Calculated properties

Calculations on a neutral indium antisite on the magnesium site (In_Mg) in MgIn2Se4 (space group Fd-3m, no. 227) (28-atom cell, from the pure elements) with r2SCAN+D3(BJ)-ATM yield a formation enthalpy of 2.1 eV.

Calculations on a (1 1 1) slab of Ba2OsH6 (space group Fm-3m, no. 225) (9.2 Å film) with DFT-HSE06 yield a slab thickness d between the centres of the outermost atoms of 6.837 Å and a separation of the closest pair of atoms of 1.736 Å.

With DFT (LDA), we obtain for the (100) surface of Sn2Ge3C (space group Imm2) (9.7 Å film) an E_vac − E_VBM of 4.6 eV.

Calculations on LaRh4Ge2 (space group P4_2/mnm, no. 136) with PET-OMAD-S (machine-learned potential) yield a ΔHf of -0.7 eV per atom.

Calculations on a (11-20) slab of InSiO3 (space group P-31m, no. 162) (7.1 Å film) with DFT (LDA) yield an E_vac − E_VBM of 7.1 eV.

With DFT-PBEsol, we obtain for a (1 0 0) slab of Ba3Al2Ge2 (space group Immm, no. 71) (4.3 Å film) a work function of 2.5 eV.

Calculations on Hf2Zn3 (space group Cmcm, no. 63) with DFT-PBEsol yield a min. optical phonon freq. at Γ (imag. as negative) of 58.59 cm-1.

With vdW-DF-C09, we obtain for Ca2CdN2 (space group I4/mmm, no. 139) an average volume per atom of 17 Å3/atom.

Calculations on Y3Au2Ge4 (space group C2/m, no. 12) with PET-OMat-S (machine-learned potential) yield a G_Hill of 39.65 GPa, a Young's modulus (Voigt–Reuss–Hill average) of 102.5 GPa, an isotropic Poisson ratio (VRH) of 0.293, a longitudinal sound velocity vl (polycrystalline) of 4.081 km s⁻¹, an isotropic aggregate VS of 2.210 km s⁻¹ and a θD from the mean sound velocity of 263.6 K.

With HISS, we obtain for the neutral rhodium vacancy (V_Rh) (site 2 of 2) in RuRh3Al4 (space group Pmmm, no. 47) (32-atom cell) a mean density of states in a window of roughly ±0.4 eV centred on EF of 0.131 states/eV per atom.

Calculations on substitutional germanium on the silicon site (Ge_Si) (site 1 of 3) in NbTi5Si6 (space group Immm, no. 71) (1 in 12) with DFT-PBEsol yield a substitution energy of 0.2 eV.

With GAM, we obtain for substitutional hafnium on the palladium site (Hf_Pd) (site 1 of 3) in PdSe (space group P4_2/m, no. 84) (1 in 16) a mean density of states in a window of roughly ±0.4 eV centred on EF of 0.281 states/eV per atom.

Calculations on Pd5BiSe2 (space group I4/mmm, no. 139) with PBEsol+DMFT yield a maximum dynamically screened moment of a d shell in the paramagnetic state of 0.029 Bohr magnetons, a maximum short-time (τ = 0) d-shell moment of 0.772 Bohr magnetons and a QP mass enhancement of 1.051.

With MS1, we obtain for the (010) surface of MgBeCd2Te4 (space group Cm) (4.4 Å film) an electron affinity of 3.0 eV.

With BLYP, we obtain for a (10-10) slab of K5CuSb2 (space group R-3m, no. 166) (6.8 Å film) a work function of 1.4 eV.

Calculations on Ti4RhAg (space group P4/mmm, no. 123) with HISS yield a theoretical band gap of 0.0 eV.

With HISS, we obtain for a (1 1 0) slab of Nb3Au2 (space group I4/mmm, no. 139) (4.8 Å film) a mean density of states in a window of roughly ±0.2 eV centred on EF of 0.606 states/eV per atom.

Calculations on a (1 1 0) slab of VAu8 (space group I4/mmm, no. 139) (18.5 Å film) with DFT-r2SCAN (remark: not the ground state) yield a surface formation energy of 0.9 J/m^2.

Calculations on a neutral Al vacancy (next to 9 Al, 2 La and 1 Rh) in LaRhAl11 (space group P-1) (26-atom cell, from the pure elements) with MACE-MPA-0 (machine-learned potential) yield a formation enthalpy of 0.5 eV.

With HSEsol, we obtain for the (100) surface of Mg3SnSe4 (space group I-42m) (15.4 Å film) a theoretical band gap of 0.3 eV.

With GW (G0W0@PBE), we obtain for a neutral scandium antisite on the yttrium site (Sc_Y) (site 2 of 2) in Y3Sc2InN6 (space group P2/m, no. 10) (24-atom cell) a theoretical largest eigenvalue gap in the neighborhood of the Fermi level of 1.173 eV and a theoretical energy of the lowest unoccupied state relative to the highest occupied state of 1.173 eV.

Calculations on the neutral oxygen vacancy (V_O) (site 1 of 2) in LuSi2TaO8 (space group I-4m2, no. 119) (36-atom cell, from the pure elements) with DFT-r2SCAN yield a formation enthalpy of 6.1 eV.

With DFT-r2SCAN, we obtain for a (1 0 0) slab of La2ScTe2S2 (space group I4/mmm, no. 139) (9.5 Å film) a work function of 3.1 eV.

With B3LYP, we obtain for S substituting for Te (3-fold site) in Sb4Te3 (space group R-3m) (8.33% S) (remark: doubtful) a theoretical largest eigenvalue gap in the neighborhood of the Fermi level of 0.612 eV and a theoretical energy of the lowest unoccupied state relative to the highest occupied state of 0.612 eV.

Calculations on Zr3Ge2 (space group P4/mbm, no. 127) with DFT-r2SCAN yield a ΔHf of -0.9 eV per atom.

With DFT-PBEsol, we obtain for the (010) surface of Cu2HgGeSSe3 (space group Cm) (16.1 Å film) a theoretical minimum direct band gap of 0.290 eV.

Calculations on the neutral platinum vacancy (V_Pt) (next to 12 Mo) in WMo8Pt3 (space group P2/m, no. 10) (24-atom cell, from the pure elements) with DFT-HSE06 (remark: doubtful: it includes the strain energy of another functional's geometry) yield a formation enthalpy of 4.5 eV.

Calculations on a (10-10) slab of Y2RhGa3 (about 14 Å thick (on the ordered crystal's own axes), with Pb for the outermost Ga) with mBEEF yield a mean density of states in a window of roughly ±0.2 eV centred on EF of 0.454 states/eV per atom.

Calculations on the (010) surface of AgCuNiSn (space group P21/m) (4.3 Å film) with vdW-DF2 (remark: doubtful: it includes the strain energy of another functional's geometry) yield a surface formation energy of 0.3 J/m^2.

Calculations on HfZrVS6 (space group Cm, no. 8) with DFT (LDA) yield a mean density of states in a window of roughly ±0.2 eV centred on EF of 0.512 states/eV per atom, a spin polarization around the Fermi energy of 96.57 % and a maximum local spin moment of 0.990 Bohr magnetons.

Calculations on LiCaUF8 (space group I-4, no. 82) with DFT-HSE06 (remark: doubtful) yield a theoretical largest eigenvalue gap in the neighborhood of the Fermi level of 3.480 eV.

With DFT-HSE06, we obtain for Ta3MoW2Al2 (space group I4mm, no. 107) a ΔHf of -0.1 eV per atom.